Computed values

r2SCAN run on La4CuAlAs2F2 (P63/mmc) finished: magnetic moment = 0.00 μB/atom
r2SCAN+rVV10 run on Zr2N2Te (I4/mmm) finished: magnetic moment = 0.00 μB/atom
PBEsol run on CsCl-type ruthenium monosilicide, (210) slab finished: surface energy = 2.28 J/m2
r2SCAN run on niobium molybdenum cobalt silicide NbMo3Co4Si4 (Cm) finished: mean energy of a set of vacancies = 2.11 eV
r2SCAN run on manganese rhodium telluride Mn4Rh3Te4 (Pmm2) finished: formation energy = -0.32 eV/atom
r2SCAN run on yttrium magnesium nitride Y3MgN (Pm-3m) finished: shear modulus = 53 GPa, Young's modulus = 129 GPa
r2SCAN run on lithium magnesium titanium oxide Li2MgTi3O8 (P213) finished: magnetic moment = 0.00 μB/atom
r2SCAN run on K3NaO (Pm-3m) finished: volume = 34.2 Å³/atom
r2SCAN run on Pb3Y4F18 (P-421c) finished: volume = 13.7 Å³/atom
r2SCAN run on ScZrFe3Al intermetallic (P63mc) finished: mean energy of a set of vacancies = 2.74 eV
r2SCAN run on strontium lead platinum oxide SrPbPt2O6 (P21/m) finished: shear modulus = 32 GPa, Young's modulus = 84 GPa
r2SCAN run on RbBa7Sc4Nb4O24 (P-43m), (210) surface finished: surface energy = 1.31 J/m2
r2SCAN+rVV10 run on yttrium cadmium selenide Y2CdSe4 (Cmc21), neutral selenium vacancy (V_Se), Se-rich growth conditions finished: formation energy = 3.17 eV
PET-MAD, on structures that it relaxed and DFT didn't run on Sc3Mn18Sn19 intermetallic (C2/m), (001) slab (remark: on the second side of (001), nearest to Mn and Sn) finished: barrier to splitting gaseous H2 by a learned potential, which relaxed the structures = 0.56 eV, transition-state energy for splitting H2 by a learned potential, which relaxed the structures = 0.56 eV
r2SCAN run on Al2(B3O7)(OH) (Pnma) finished: bulk modulus = 42 GPa
r2SCAN run on Na4AgAsSe (Imma) finished: magnetic moment = 0.00 μB/atom